Computed values

[DFT (r2SCAN)] amorphous In-Ga-Zn oxide (In:Ga:Zn = 3:1:1), In atom (neighbours O at 2.11, 2.12, 2.15 and 2.16 Å; nearest metal Zn at 3.27 Å; 2.12 Å from the defect) with the most spin in its sphere at an O vacancy holding one H (charge 0; as H on metal; the missing O was bonded to 3 In; nearest metals In at 2.0 Å, In at 2.1 Å, In at 2.1 Å, Ga at 3.5 Å and In at 3.8 Å) (remark: not checked against measurements; a learned potential made the glass; it may ionize in a larger cell; this method's Ga and In couplings were 30 to 70% too small in two measured radicals; the isotropic part lacks core polarization; this form is never the stable one in HSE06): ¹¹⁵In hyperfine tensor average (A_xx + A_yy + A_zz)/3 = 4535 MHz, ¹¹⁵In hyperfine interaction along the principal axis of weakest coupling = 4467 MHz, intermediate-magnitude principal value of the ¹¹⁵In hyperfine tensor = 4472 MHz, principal ¹¹⁵In hyperfine coupling constant of greatest magnitude = 4665 MHz
[DFT (r2SCAN)] amorphous In-Zn oxide (In:Zn = 2:1), In atom (neighbours O at 2.08, 2.12, 2.13, 2.19 and 2.28 Å; nearest metal In at 3.29 Å; 4.27 Å from the defect) at an O vacancy with one H 2.6 Å away (charge 0; as H on metal; the missing O was bonded to 3 In and 1 Zn; the metals nearest to the vacant site are In at 1.8 Å, Zn at 1.9 Å, In at 2.2 Å, In at 2.7 Å and In at 3.4 Å) (remark: not checked against measurements; a learned potential made the glass; the structure isn't a minimum in HSE06; it may ionize in a larger cell; this method's Ga and In couplings were 30 to 70% too small in two measured radicals; the isotropic part lacks core polarization; this form is never the stable one in HSE06): ¹¹⁵In hyperfine tensor average (A_xx + A_yy + A_zz)/3 = 108 MHz, ¹¹⁵In hyperfine interaction along the principal axis of weakest coupling = 106 MHz, intermediate-magnitude principal value of the ¹¹⁵In hyperfine tensor = 107 MHz, principal ¹¹⁵In hyperfine coupling constant of greatest magnitude = 111 MHz
[LAK on r²SCAN geometries] low-density amorphous structure of InGaZnO4 at 4.75 grams per cubic centimetre, In atom (neighbours O at 2.05, 2.08, 2.09 and 2.13 Å; H at 2.33 Å; nearest metal Ga at 3.08 Å; 2.27 Å from the defect) at an O vacancy holding one H (charge 0; as H on metal; the missing O was bonded to 2 In and 1 Ga; nearest metals Ga at 1.8 Å, In at 2.3 Å, Zn at 2.9 Å, In at 3.0 Å and Ga at 3.1 Å) (remark: not checked against measurements; a learned potential made the glass; the isotropic part lacks core polarization; this form is never the stable one in HSE06): ¹¹⁵In hyperfine tensor average (A_xx + A_yy + A_zz)/3 = 65.1 MHz, ¹¹⁵In hyperfine interaction along the principal axis of weakest coupling = 63.4 MHz, intermediate-magnitude principal value of the ¹¹⁵In hyperfine tensor = 64.0 MHz, principal ¹¹⁵In hyperfine coupling constant of greatest magnitude = 67.9 MHz
[LAK on r²SCAN geometries] a-In-Ga-O (cation ratio In:Ga = 1:2), In atom (neighbours O at 2.12, 2.14, 2.15, 2.15 and 2.18 Å; nearest metal Ga at 2.99 Å; 4.32 Å from the defect) at an O vacancy holding one H (charge 0; as H on metal; the missing O was bonded to 1 In and 2 Ga; nearest metals Ga at 1.8 Å, In at 2.2 Å, Ga at 2.3 Å, Ga at 3.3 Å and Ga at 3.7 Å) (remark: not checked against measurements; a learned potential made the glass; the isotropic part lacks core polarization; this form is never the stable one in HSE06): ¹¹⁵In hyperfine tensor average (A_xx + A_yy + A_zz)/3 = 161 MHz, ¹¹⁵In hyperfine interaction along the principal axis of weakest coupling = 157 MHz, intermediate-magnitude principal value of the ¹¹⁵In hyperfine tensor = 157 MHz, principal ¹¹⁵In hyperfine coupling constant of greatest magnitude = 170 MHz